DFT results

## model SiOCH: methylated a-SiO2, 2.8 Si-CH3 nm⁻², 1.4 OH nm⁻², SnCl4 adsorbed, 1.45 nm² supercell, gas pressure 10 Pa
transition-state theory on HSE06-D3(BJ)//r2SCAN+rVV10 results
remark: not checked against measurements; one patch of a glass that a learned potential made; the slab may have a lower form
log₁₀ of the equilibrium fractional surface coverage of the undissociated molecule at 250 °C, reactions excluded: -7.3